Computed values

Compound  Symmetry  Case  Theory  Remark  Near-Fermi-level density of states (DOS, window half-width ≈ 0.4 eV) [states/eV per atom]
hexagonal TiMoS4  P-6m2  Cl substitutional on S (Cl_S) (next to 3 Mo), doped with 6.25% chlorine  GFN1-xTB (tight binding)  doubtful: it relaxed to a cell whose proportions differ from the given one's by over 8%  0.338